1. NaTlRhMo2O15P3 (space group P21/m): r²SCAN+U heat of formation -2.1 eV atom⁻¹
2. Al4CoFe3 (space group P4/mmm): r²SCAN heat of formation -0.3 eV atom⁻¹
3. Cu3Ge (space group Fm-3m): r²SCAN heat of formation 0.1 eV atom⁻¹
4. NiFeVO5 (space group C2/c): r²SCAN+U heat of formation -1.9 eV atom⁻¹
5. Zr2MnSrO6 (space group R3): r²SCAN+U heat of formation -3.3 eV atom⁻¹
6. CaNiScO4 (space group Pc): r²SCAN+U heat of formation -2.6 eV atom⁻¹
7. Ca5Fe2C8O24 (space group P1): r²SCAN heat of formation -2.1 eV atom⁻¹
8. Pt3S2 (space group Pmmm): r²SCAN+rVV10 heat of formation -0.4 eV atom⁻¹
9. WOI2 (space group C2/m): r²SCAN+rVV10 heat of formation -0.8 eV atom⁻¹
10. WRh2O6 (space group Pbcn): r²SCANh heat of formation -1.4 eV atom⁻¹
11. AlYbLiF6 (space group P-31c): r²SCAN heat of formation -3.8 eV atom⁻¹
12. Mn3Ti3Ge2Si (space group P-62m): r²SCAN heat of formation -0.6 eV atom⁻¹